Simulation summary

h-boron nitride, Cl substitutional on N, dopant-favourable growth limit, (Δμ_Cl, Δμ_N) = (-1.56, -2.81) eV with respect to the elements by r2SCAN+rVV10 with HSE06 band edges (remark: not converged with the cell's size; an unsure finite-size correction; not checked against measurements) -> charge-state +2 formation energy (E_F at the VB maximum) 1.87 eV
a (110) superlattice of perovskite SrTiO3 and BaTiO3, 2 and 2 cation planes in turn, stress-free, space group Pc, pseudocubic axes a ≤ b, single domain at 0 K and fixed strain by LDA (remark: the same calculation in r2SCAN+rVV10 missed its lab check; the cell is polar, so this may be a frozen ferroelectric's response; omits the quantum motion that keeps real SrTiO3 non-polar) -> mean zero-frequency dielectric permittivity ε(0) 257, total (electronic + ionic) out-of-plane dielectric constant 203, a-axis static dielectric constant 177, static dielectric constant along b 177, static dielectric constant along c 415
bare Co(0001) versus methylated amorphous SiO2 (SiOCH model) with 2.8 Si-CH3 per nm² and 1.4 OH per nm², initial uptake of bis(ethylcyclopentadienyl)ruthenium with no inhibitor, precursor gas at 10 Pa by transition-state theory on optB88-vdW//r2SCAN+rVV10 (no better than guessing on published processes) (remark: r2SCAN+rVV10 missed its lab check on sticking probabilities; first steps on ideal surfaces, not a film's selectivity; one patch of a glass that a learned potential made; the slab may have a lower form; this approach missed its lab check on selectivity; uptake on Co(0001) may be too high; uptake on SiOCH may be too high) -> log10 uptake rate on Co(0001) minus log10 uptake rate on SiOCH at 250 °C 14.1, log10 uptake rate on Co(0001) minus log10 uptake rate on SiOCH at 350 °C 11.1
amorphous In-Ga-Zn oxide (In:Ga:Zn = 1:3:6), In atom (bonded to 5 O; 3.81 Å from the defect) at interstitial H (charge +1; as a hydroxyl; nearest metals Zn at 2.4 Å, Ga at 2.4 Å, Ga at 2.5 Å, Ga at 2.5 Å and Zn at 2.6 Å) by LAK on r2SCAN geometries (remark: such values missed their lab check, which had only other elements; a learned potential made the glass; includes a lasting rearrangement of the glass) -> ¹¹⁵In quadrupolar coupling constant C_Q 164 MHz
gas-phase electron-impact dissociative ionization e + MoO2Cl(OH) → MoO2Cl⁺ + OH + 2e by ωB97M-V//ωB97X-D3(BJ) (remark: not checked against measurements) -> thermochemical reaction threshold ΔE(0 K) 13.93 eV
clean Ru(0001) surface, reaction HfCp(NMe2)3 → C11H22HfN3* + H* (by C-H scission; HfCp(NMe2)3 = (cyclopentadienyl)tris(dimethylamido)hafnium) at a full inhibitor layer of butylamine (bound by BuNH2 → C4H10N* + ½ H2; 2.5 per nm²), less one molecule per cell,, A = 1.57 nm² per cell by r2SCAN+rVV10 (remark: not checked against measurements) -> ΔE_rxn (separated reactants → adsorbed products) -2.00 eV
gas-phase dissociative ionization e⁻ + SiMe2I → SiMeI⁺ + CH3 + 2 e⁻ by r2SCAN-D4//ωB97X-D3(BJ) (remark: not checked against measurements) -> thermochemical reaction threshold ΔE(0 K) 10.51 eV
gaseous CoOI2⁻, quintet, anion of: diiodooxocobalt by ωB97X-D3(BJ) -> zero point energy (ZPE) 0.100 eV
the reaction Ir(chd)* + O* → Ir(cyclo[CH2CHCHCHCHCH])* + OH* on Ir(111), chd: 1,3-cyclohexadiene by harmonic transition-state theory on r2SCAN+rVV10//rev-vdW-DF2 (remark: the same calculation in rev-vdW-DF2 missed its lab check on barriers) -> base-10 logarithm of the per-site forward rate constant in s⁻¹ at 200 °C and unit coverages 1.4, base-10 logarithm of the per-site forward rate constant in s⁻¹ at 300 °C and unit coverages 3.4, base-10 logarithm of the per-site forward rate constant in s⁻¹ at 400 °C and unit coverages 4.8, log10 of the reverse reaction rate per site in s⁻¹ at unit coverages and 300 °C 4.5
wurtzite gallium nitride, N-on-Ga antisite defect, charge +2, Cs symmetry, local vibrational mode: the 4th highest of 7, mostly of atoms other than the defect's N, in a phonon gap by r²SCAN -> kinetic energy distribution (KED) fraction of the mode for N at 1.41 Å from the defect N (higher-share atom of 2) 0.32, fraction of the mode's kinetic energy on an N atom 1.41 Å from the defect N (smaller fraction of 2 such atoms) 0.31, squared amplitude of the normalized mass-weighted eigenvector on one N atom at a distance of 1.30 Å from the defect N 0.27, fraction of the mode's kinetic energy localized on the defect's N atom 0.02
ZB GaN containing 33.3% indium (cation basis), fully relaxed, single Ga32In16N48 SQS by HSE06 on r2SCAN+rVV10 geometries (remark: not checked against measurements) -> relative energy with respect to the wurtzite phase 16.7 meV per formula unit
bare Cu(111) surface, ordered monolayer of the alkyne C10H18 (R-C≡CH → RCC* + ½ H2, R = octyl) by rev-vdW-DF2 (remark: not checked against measurements; a small difference, which magnifies errors) -> ΔE_rxn per additional molecule for a coverage change from 3.64 to 4.55 nm⁻² (exothermic if negative) -1.1 eV, ΔE_rxn per additional molecule for a coverage change from 4.55 to 5.21 nm⁻² (exothermic if negative) -1.2 eV
GaAl7N8 (space group Cm), Co on Al's site, an ordered alloy, on the 2a site with 4 N neighbours at a mean 1.90 Å, with the pure elements as reservoirs by r2SCAN with HSE06 band edges (remark: not checked against measurements) -> formation energy ΔE_f with the Fermi level at the center of the bandgap 4.46 eV, defect charge state q (E_F at midgap) -1 e
In-Ga-Zn oxide (amorphous, 1:2:1 metal atomic ratio), O atom (bonded to 3 Ga and 1 Zn; to 2 Ga and 1 Zn without the defect; 2.66 Å from the defect) at interstitial H (charge -1; as a hydroxyl; nearest metals Ga at 2.5 Å, Ga at 2.6 Å, Ga at 2.6 Å, Ga at 2.6 Å and In at 2.6 Å) by r²SCAN (remark: not checked against measurements; a learned potential made the glass; metals trap two of the electrons, and in HSE06 such forms are almost never as stable as charge +1; without the cell's charged background, about 0.2 eV higher per unit of positive charge; with the core hole its sign may differ) -> initial-state O 1s core-level binding energy shift relative to the O average in the defect-free film -0.07 eV, defect-induced initial-state shift in the O 1s binding energy of the same atom -0.18 eV
α-cristobalite SiO2(101) with 4.9 Q3 silanols (single Si-OH) per nm², reaction O-H* + CoCp2 → O-Co(C5H5)* + CpH (first ligand exchange), A = 1.63 nm² per surface cell by r2SCAN+rVV10 (remark: not checked against measurements; its electronic state is in doubt) -> reaction energy from separated reactants to separated products 0.93 eV, energy of the separated products relative to the separated reactants, at the best site found 0.54 eV, desorption energy E_des (gaseous product) 1.30 eV
aqueous half-reaction [MoOF3(HF)(H2O)] + H⁺ + e⁻ ⇌ [MoF4(H2O)2] by LC-ωPBE-D3(BJ)/SMD//B3LYP-D4 with no outer waters (remark: the same calculation in ωB97M-V/SMD missed its lab check; the method's mean absolute error on like measurements is 0.44 V; a structure keeps a stray imaginary mode) -> standard reduction potential vs. SHE 0.49 V